{"compound": "the gas-phase ligand exchange TiHCl3 + SiH4 → TiH2Cl2 + SiH3Cl", "method": "ωB97M-V//ωB97X-D3(BJ)", "Eckart tunneling factor at the highest transition state (100 °C)": 1, "Eckart tunneling factor at the highest transition state (200 °C)": 1, "Eckart tunneling factor at the highest transition state (300 °C)": 1, "Eckart tunneling factor at the highest transition state (400 °C)": 1}
{"compound": "reaction of ReCl5 with SiH4 to form Re(SiH3)Cl4 and HCl in the gas phase", "method": "ωB97M-V//ωB97X-D3(BJ)", "Eckart tunneling factor at the highest transition state (100 °C)": 1.5, "Eckart tunneling factor at the highest transition state (200 °C)": 1.3, "Eckart tunneling factor at the highest transition state (300 °C)": 1.2, "Eckart tunneling factor at the highest transition state (400 °C)": 1.1}